Q: What does DFT (PBEsol) give for ordered Ta₀.₁₂₅Nb₀.₈₇₅N (Fmm2) (-1% strain applied along the [001] axis) (remark: doubtful: the average over energy may be far from the value at the Fermi level itself, and can even change the other way)?
A: The DOS near E_F (about ±0.4 eV) is 0.119 states/eV per atom.

Task: estimate the DFT (LDA) result for alpha-silver(II) fluoride (Pbca) (-2% strain applied along the [100] axis).
Answer: DOS near E_F (about ±0.4 eV) 0.592 states/eV per atom

Task: estimate the LAK result for ordered Zr₅Al₀.₅Ga₀.₅Sn₃ (P3̄1m).
Answer: DOS near E_F (about ±0.4 eV) 0.556 states/eV per atom

Q: What does DFT (PBEsol) give for Li₂FeO₃ (lithium iron oxide) (C2/m)?
A: The DOS near E_F (about ±0.4 eV) is 0.417 states/eV per atom, the spin polarization near the Fermi level is -99.59 % and the largest on-site spin moment is 1.681 μ_B.

Task: estimate the DFT (PBE) result for Hf₃Zr₄N₇ (hafnium zirconium nitride) (Immm) (using the Hf₃Ti₄N₇ cell parameters).
Answer: DOS near E_F (about ±0.4 eV) 0.279 states/eV per atom

Q: What does MS2 give for Co (Fm-3m) (no spin)?
A: The DOS near E_F (about ±0.4 eV) is 1.572 states/eV per atom.

Task: estimate the DFT (PBEsol) result for Co₂PtNiGe₈ (cobalt platinum nickel germanide) (C2/m).
Answer: DOS near E_F (about ±0.4 eV) 0.332 states/eV per atom

Q: What does DFT (LDA) give for TaCrN₂ (tantalum chromium nitride) (P3m1) (ferromagnetically ordered)?
A: The DOS near E_F (about ±0.4 eV) is 0.578 states/eV per atom, the spin polarization near the Fermi level is -10.85 % and the largest on-site spin moment is 1.318 μ_B.

Task: estimate the DFT (PBE) result for Hf₃Ta₃BC₅ (Cm) (biaxially strained by +1.6% in the (001) plane, cell otherwise fixed).
Answer: DOS near E_F (about ±0.4 eV) 0.269 states/eV per atom

Q: What does DFT (PBEsol) give for Zr₃O (zirconium oxide) (R32) (strained +2.25% in shear between [0001] and [11̄00])?
A: The DOS near E_F (about ±0.4 eV) is 0.639 states/eV per atom, the elastic strain energy is 2.156 meV atom⁻¹ and the tangential stress is 1.706 GPa.

Task: estimate the DFT (PBE) result for Nb5As6 (P63/mcm).
Answer: DOS near E_F (about ±0.4 eV) 0.562 states/eV per atom

Q: What does DFT (r2SCAN) give for CrOsO6 (P4/mbm) (+1% biaxial strain in the (001) plane) (remark: doubtful)?
A: The DOS near E_F (about ±0.4 eV) is 0.427 states/eV per atom.

Q: What does DFT (PBEsol) give for the Ni-Ag-In compound Ni₂AgIn (P6̄m2) (biaxially strained by +3% in the (0001) plane, cell otherwise fixed)?
A: The DOS near E_F (about ±0.4 eV) is 0.770 states/eV per atom, the elastic strain energy is 20.73 meV atom⁻¹ and the avg. in-plane stress (+ = tension) is 6.613 GPa.

Task: estimate the DFT (LDA) result for W₃TiS₆Se₂ (P3m1).
Answer: DOS near E_F (about ±0.4 eV) 0.169 states/eV per atom

Q: What does rev-vdW-DF2 give for the Hf-Ga-Sn compound Hf₅GaSn₃ (P6₃/mcm) (-1.5% strain applied along the [11̄00] axis)?
A: The DOS near E_F (about ±0.4 eV) is 0.546 states/eV per atom.

Q: What does DFT (PBEsol) give for indium (I4/mmm)?
A: The DOS near E_F (about ±0.4 eV) is 0.465 states/eV per atom and the highest Γ-point phonon frequency of the simulation cell is 97.30 cm-1.